Calculated properties

Neutral antisite Al on the Cu sublattice in orthorhombic PtNi2CuAl4 (Pmmm, No. 47) (32-atom host supercell, chemical potentials taken from the elemental phases) was studied in r²SCAN+rVV10, where its formation energy equals 0.82 eV.
Within MACE-MPA-0 (machine-learned potential), Ga at the Co position (site 5 of 5) in tetragonal IrCo14Ni (P4/mmm, No. 123) (1 in every 28 substituted) is found to have a substitution energy of -0.45 eV.
Within DFT-PBEsol, a neutral missing O atom in monoclinic AgMnO2 (C2/m, No. 12) (cell size N_atoms = 36) (remark: not the ground state; doubtful: the moment doesn't fit the electron count, so bands are partly filled on this k-mesh) is found to have a mean density of states in a window of roughly ±0.4 eV centred on EF of 0.434 states/eV per atom, a spin polarization around the Fermi energy of -32.26 %, a total spin magnetic moment of the cell of 31.62 μB and a maximum atom-resolved spin moment of 3.348 μB.
Within DFT-PBEsol, tetragonal Sc3RuAg2 (P4/mmm, No. 123) is found to have a formation energy from the elements of -0.43 eV/atom.
Within PET-MAD-S 1.6 (machine-learned potential), a neutral missing La atom in tetragonal MgLa2Pd3As4 (P-4m2, No. 115) (40-atom host supercell, chemical potentials taken from the elemental phases) is found to have a formation energy of 3.96 eV.
Within DFT (r2SCAN), Cu4Cd2Si2Te7Se (P1) is found to have a density of 5.662 g cm⁻³, a mean distance to the closest neighbouring atom of 2.530 Å, a lattice parameter along the a axis of 7.390 Å, a unit cell dimension b of 7.407 Å, a c of 8.517 Å and an average distance from Te to its 4 nearest neighbors of 2.643 Å.
hexagonal NbTe2 (P63/mmc, No. 194) was studied in rVV10, where its mean density of states in a window of roughly ±0.4 eV centred on EF equals 0.700 states/eV per atom.
The (11-20) facet of trigonal IrRhCoCu (P3m1, No. 156) (film thickness 7.9 Å) was studied in DFT (r2SCAN), where its net spin moment equals 0.86 μB/atom.
Within DFT-PBEsol, the (0001) facet of D024 ZrPd3 (P63/mmc, No. 194) (film thickness 11.5 Å) is found to have a computed bandgap energy of 0.00 eV.
rhombohedral Co3PtCu3 (R3m, No. 160) was studied in DFT (r2SCAN), where its formation energy from the elements equals 0.11 eV/atom.
Ni at the Pd position in trigonal Mg5Pd (P31m, No. 157) (1 in every 12 substituted) was studied in DFT-PBEsol, where its substitution energy equals 1.52 eV.
The (010) surface of AgInSTe (Cc) (4.3 Å film) was studied in DFT (r2SCAN), where its electron affinity (EA) equals 3.73 eV.
HgGaTeI (P3m1) was studied in r²SCAN+rVV10, where its cell volume per atom equals 33.1 Å³/atom.
Within DFT-PBEsol, the (100) surface of BaLaNO (Pca21) (3.7 Å film) is found to have a VBM depth below vacuum of 2.06 eV.
The (11-20) facet of trigonal HfNb2VN4 (P3m1, No. 156) (film thickness 7.4 Å) was studied in DFT-PBEsol, where its net spin moment equals 0.10 μB/atom.
Be at the Si position in α-quartz SiO2 (1 in every 9 substituted) was studied in hybrid DFT (HSE06), where its c equals 5.375 Å, its average of the 4 shortest interatomic distances from the doping site equals 1.584 Å and its atomic volume change ΔΩ/Ω0 equals 2.569 %.
monoclinic K2AuIBr4 (C2/m, No. 12) was studied in r²SCAN+rVV10 (remark: doubtful), where its me* equals 0.18 mₑ.
Neutral antisite Ag on the Pd sublattice in orthorhombic ScPdAg (Cmcm, No. 63) (36-atom host supercell, chemical potentials taken from the elemental phases) was studied in DFT-PBEsol, where its formation energy equals 1.14 eV.
Within DFT-PBEsol, the (110) facet of tetragonal Ti4CO (I41md, No. 109) (film thickness 7.4 Å) is found to have an electron work function of 3.33 eV.
Ga at the Pt position in cubic Li2PtH6 (Fm-3m, No. 225) (1 in every 8 substituted) was studied in M05-2X, where its computed largest energy gap near the Fermi level equals 2.202 eV, its computed E_gap (HOMO-LUMO) equals 0.000 eV, its total spin magnetic moment of the cell equals 1 μB and its maximum atom-resolved spin moment equals 0.087 μB.
Within MN15-L, tetragonal Cr2C (I4/mcm, No. 140) is found to have a mean density of states in a window of roughly ±0.4 eV centred on EF of 0.769 states/eV per atom.
Within r²SCAN+D3(BJ), Li at the Mg position in trigonal Ca2MgS3 (P-3m1, No. 164) (1 in every 4 substituted) (remark: doubtful: it includes the strain energy of another functional's geometry) is found to have a substitution energy of 2.32 eV.
Li at the Zn position in tetragonal PdCuZnAl (P4mm, No. 99) (1 in every 8 substituted) was studied in r²SCAN-L, where its mean density of states in a window of roughly ±0.4 eV centred on EF equals 0.278 states/eV per atom.
tetragonal MgCuAgI4 (I-4, No. 82) was studied in DFT-PBEsol, where its compression modulus equals 17 GPa.
Within r²SCAN+D3(BJ)-ATM, Ti at the Y position (site 3 of 3) in trigonal ordered Mg0.5Zn1.5Y (P-3m1, No. 164) (1 in every 12 substituted) is found to have a substitution energy of 0.85 eV.
Within mBEEF, Ag substituting for Pd (next to 4 Cu, 4 In and 3 Ni) in PdNiCuIn2 (P3m1) (25% Ag) is found to have a mean density of states in a window of roughly ±0.4 eV centred on EF of 0.455 states/eV per atom.
Within PBEsol+DMFT, the (110) surface of TaNbCrFe (P4mm) (6.5 Å film) is found to have a largest local d moment surviving at long times in the paramagnet of 1.655 μB and a highest instantaneous on-site magnetic moment of the d electrons of 2.552 μB.
A two-dimensional structure of monoclinic RhClI2 (C2/m, No. 12) (2-layer-thick film) was studied in HSE06+D3, where its computed minimum vertical band gap equals 2.285 eV and its mh* (harmonic average over directions) equals 1.950 mₑ.
hexagonal Ti4SiC2Sb (P-6m2, No. 187) was studied in SevenNet-0 (machine-learned potential), where its cell volume per atom equals 14.1 Å³/atom.
Within AM05, monoclinic Al2Ga2NPAs2 (C2, No. 5) is found to have a formation energy from the elements of -0.43 eV/atom.
Within DFT-PBEsol, the (101) facet of tetragonal K2OsO2Cl4 (I4/mmm, No. 139) (film thickness 16.3 Å) is found to have an electron affinity (EA) of 4.37 eV.
Within DFT (r2SCAN), orthorhombic La2CoO4 (Cmce) is found to have a mean density of states in a window of roughly ±0.4 eV centred on EF of 0.139 states/eV per atom, a spin polarization around the Fermi energy of -52.04 % and a maximum atom-resolved spin moment of 2.266 μB. When it is measured, the ordered moment is 2.9 μB (for Co).